1. SbCl<sub>5</sub> [No. 194]: the Bethe-Salpeter equation for an X-ray absorption spectrum (on r2SCAN's bands) (remark: at one of Cl's 2 sites) BSE absorption cross-section at the first Cl K-edge peak 0.23 Mb